## I3Sc, Y substituting for Sc in a sheet, 1 in 8
vdW-DF3-opt1 results
ionization potential: 6.26 eV

## ordered ScSBr0.5I0.5 in Pmm2, two-dimensional crystal, 2 layers
r2SCAN+rVV10 results
remark: doubtful
ionization potential: 6.37 eV

## GeO4Ti(001) in P21/c, 4.9 Å film
PBEsol+U results
ionization potential: 7.00 eV

## SrMg2P2 in P-3m1, (11-20) surface, 6.4 Å film
DFT-HSE06 results
ionization potential: 4.52 eV

## BaMoO4(001) in P21/m, 22.4 Å film
HLE16 results
ionization potential: 7.03 eV

## AsCuSr(11-20) in P63/mmc, 8.4 Å film
WC results
ionization potential: 3.10 eV

## Sr2CaI6, neutral Sr vacancy in a sheet, 45-atom cell
DFT-HSE06 results
ionization potential: 6.90 eV

## CsKO(001) in C2/m, 20.3 Å film
GAM results
ionization potential: 2.01 eV